With DFT-LDA, we obtain for PtPdCo₆Si₈ (space group R3) (remark: doubtful: it includes the strain energy of another functional's geometry) an energy of mixing ΔE_mix (reference states: Co₃PdSi₄ and Co₃PtSi₄, both in space group R3) of -0.597 meV per atom.